Sr2Rh4InAs3 (space group P-4m2), neutral V_Rh (site 1 of 3), 30-atom cell by r²SCAN => mean outward shift of the defect site's first shell of neighbours -0.025 Å, largest shift of a host atom 0.148 Å
BaSr2Mn2Si4O14 (space group C2), neutral Mn vacancy (10-fold site), 46-atom cell, from the pure elements by r²SCAN => formation energy 6.5 eV
Ni3PdB2 (space group Pm) by HSE (remark: doubtful: it includes the strain energy of another functional's geometry) => energy of mixing from Pd2B and Ni2B in the Pnnm structure 55.37 meV/atom
YbPdBi(110) (space group F-43m), 9.4 Å film by HSE (remark: doubtful: it includes the strain energy of another functional's geometry) => surface energy 0.7 J/m2